{"compound": "Cd2Hg2S2TeSe", "space_group": "Pm", "system": "1 + 1 superlattice", "method": "PET-MAD-S 1.6 (machine-learned potential)", "E_form [eV/atom]": -0.47}
{"compound": "ZrNbN2", "space_group": "C2/m", "method": "DFT-r2SCAN", "cell volume per atom [Å^3/atom]": 11.3}
{"compound": "Mg3Zn3SSe5", "space_group": "No. 8", "system": "1 + 1 superlattice", "method": "DFT-r2SCAN", "E_form [eV/atom]": -1.15}
{"compound": "1T-titanium(IV) selenide", "method": "revPBE", "electronic density of states near the Fermi level (within about 0.4 eV) [states/eV per atom]": 0.322}
{"compound": "cubic perovskite barium metagermanate", "space_group": "No. 221", "method": "PBEsol+D3(BJ)", "remark": "doubtful: it includes the strain energy of another functional's geometry", "E_form [eV/atom]": -2.33}
{"compound": "Pb4MnFeSe4Te2", "space_group": "No. 156", "system": "2 + 2 superlattice", "method": "DFT-PBEsol", "cell volume per atom [Å^3/atom]": 26.0}
{"compound": "NiPdGeSi", "space_group": "No. 6", "system": "1 + 1 superlattice", "method": "DFT-PBE", "E_form [eV/atom]": -0.41}
{"compound": "magnesium cadmium selenide (MgCd3Se4)", "space_group": "No. 215", "method": "DFT-PBE", "CBM effective mass [m_e]": 0.10}